Calculated properties

Compound, Case, Theory, Remark, ⁷¹Ga quadrupolar coupling constant C_Q [MHz]
"amorphous multicomponent oxide with In, Ga and Zn cations in a mole ratio of 3:1:1", "Ga atom (bonded to 5 O; 3.91 Å from the defect) at an O vacancy holding one H (charge +1; as H on metal; the missing O was bonded to 2 In and 1 Zn; nearest metals In at 1.8 Å, Zn at 1.9 Å, In at 2.1 Å, In at 3.3 Å and Zn at 3.4 Å)", HSE06 on r2SCAN geometries, such values missed their lab check; a learned potential made the glass; includes a lasting rearrangement of the glass, 18.5